At the PBEsol level, a free-standing 1.13 nm thick (111) film of Pt (Fm-3m) (5 atomic layers, with 7.5 Cl atoms/nm² adsorbed in an ordered layer on the top face) (remark: not checked against measurements; the adsorbed atoms are so close that they probably repel and overlap) shows an adsorption energy per Cl atom relative to ½ Cl2 (negative = bound, no ZPE) of -1.00 eV. At the r2SCAN level, a freestanding 1.1 nm (100) film of cubic CoSi (cobalt monosilicide) (P2_13) (20 atomic layers, both faces Co/Si-terminated and cut 0.87 Å above the next Co/Si layer, with 5.2 Cl atoms/nm² adsorbed in an ordered layer on the top face) (remark: not checked against measurements; magnetic here, unlike the bulk, perhaps spuriously) shows an adsorption energy per Cl atom relative to ½ Cl2 (negative = bound, no ZPE) of -2.00 eV. According to PBEsol on rescaled r2SCAN geometries, a freestanding 0.67 nm (100) film of tetragonal NbP (niobium monophosphide) (I4_1md) (4 atomic layers, with 2.6 Cl atoms/nm² adsorbed in an ordered layer on the top face) (remark: not checked against measurements) has an adsorption energy per Cl atom relative to ½ Cl2 (negative = bound, no ZPE) of -3.77 eV.